{"formula": "α-quartz SiO2", "sg": "P3221", "case": "interstitial Ir, net spin 1 μB at charge 0 and 0 μB at charge -1", "xc": "DD-r2SCAN", "remark": "such values missed their lab check", "emission linewidth at 0 K for electron capture by the 0 charge state [eV]": 0.52, "0 K emission peak width (FWHM) for capture of a VBM hole by the -1 charge state [eV]": 0.54}
{"formula": "monoclinic HfO2", "sg": "P21/c", "case": "P on O's site, on the O site with 4 Hf neighbours at a mean 2.20 Å, net spin 1 μB at charge +4 and 0 μB at charge +3", "xc": "DD-r2SCAN", "remark": "it has rearranged away from the named sites; one charge is never the lowest (negative U); the host also self-traps holes; such values missed their lab check", "0 K emission peak width (FWHM) for capture of a VBM hole by the +3 charge state [eV]": 0.49}
{"formula": "diamond cubic Si", "sg": "Fd-3m", "case": "Ag on Si's site next to interstitial H, net spin 1 μB at charge -1 and 0 μB at charge -2", "xc": "DD-r2SCAN", "remark": "this level is far from its measurements; such values missed their lab check", "0 K emission peak width (FWHM) for capture of a VBM hole by the -2 charge state [eV]": 0.11}
{"formula": "monoclinic zirconium dioxide", "case": "Rh substituting for Zr, M_tot = 1 μ_B at q = 0, M_tot = 0 μ_B at q = -1", "xc": "HSE", "remark": "such values missed their lab check", "emission linewidth at 0 K for electron capture by the 0 charge state [eV]": 0.55}